r2SCAN run on tetragonal Gd2CrN2H2 [I4/mmm] finished: magnetic moment = 0.00 μB per atom
r2SCAN run on tetragonal Co5Pt4 [I4/mmm] finished: magnetic moment = 1.26 μB per atom
r2SCAN run on tetragonal LaPd2O4 [I4_1/a] finished: magnetic moment = 0.07 μB per atom
r2SCAN run on cubic LaSc3Co [Pm-3m] finished: magnetic moment = 0.00 μB per atom
r2SCAN+U+rVV10 run on Cs2SrVI6 [Fm-3m] finished: magnetic moment = 0.00 μB per atom
r2SCAN run on La2Y3Pd2 [C2/m] finished: magnetic moment = 0.07 μB per atom
r2SCAN+rVV10 run on monoclinic RbTlMnSe2 [C2/m] finished: magnetic moment = 0.00 μB per atom
r2SCAN+rVV10 run on LaYSb [I4/mmm] finished: magnetic moment = 0.16 μB per atom
r2SCAN run on tetragonal YHfCo2 [P4/mmm] finished: magnetic moment = 0.33 μB per atom
r2SCAN+U run on monoclinic InV2O6 [C2] finished: magnetic moment = 0.11 μB per atom
r2SCAN+U run on rhombohedral CsNpF6 [R-3] finished: magnetic moment = 0.25 μB per atom
r2SCAN run on Mn5Pd6Ge [C2/m] finished: magnetic moment = 0.35 μB per atom
r2SCAN run on cubic Ca6Ga2NF [Fm-3m] finished: magnetic moment = 0.06 μB per atom
r2SCAN run on monoclinic CaCuCrS3 [P2_1/m] finished: magnetic moment = 0.00 μB per atom
r2SCAN+rVV10 run on monoclinic MnTiSe4 [P2/m] finished: magnetic moment = 0.51 μB per atom
r2SCAN+U run on tetragonal Rb2SrU2O7 [I4/mmm] finished: magnetic moment = 0.00 μB per atom